{"formula": "intermediate in the aqueous cleavage of the Si-C bond of Si(OH)3-CF3 (a cluster model of a low-k film, as made or after a plasma) by OH⁻", "case": "3 further explicit waters, etchant at 1 mol/L, associative path; at this point: adduct", "xc": "ωB97M-V/SMD//B3LYP-D4", "Wiberg index of the scissile Si–C bond to the leaving group": 0.58, "net atomic charge of the silicon centre from intrinsic atomic orbitals [e]": 1.74, "partial charge on the leaving carbon from intrinsic atomic orbital analysis [e]": 0.55}
{"formula": "second transition state in the aqueous cleavage of the Si-C bond of Si(OH)F2-CH2SiH3 (a cluster model of SiC or SiCO) by OH⁻ with N(CH3)4⁺", "case": "3 further explicit waters, etchant at 1 mol/L, its parts already together, associative path; at this point: Si-C breaks and H transfer", "xc": "ωB97M-V/SMD//B3LYP-D4", "Wiberg index of the scissile Si–C bond to the leaving group": 0.17, "net atomic charge of the silicon centre from intrinsic atomic orbitals [e]": 2.00, "partial charge on the leaving carbon from intrinsic atomic orbital analysis [e]": -1.20}
{"formula": "transition state 2 in the H3PO4-induced rupture of the Si-C bond in Si(OH)2F-CH3 (cluster representing a low-k organosilicate) in water", "case": "3 further explicit waters, etchant at 1 mol/L, associative path; at this point: Si-C breaks and 2 H transfers", "xc": "ωB97M-V/SMD//B3LYP-D4", "Wiberg index of the scissile Si–C bond to the leaving group": 0.45, "net atomic charge of the silicon centre from intrinsic atomic orbitals [e]": 1.89, "partial charge on the leaving carbon from intrinsic atomic orbital analysis [e]": -0.87}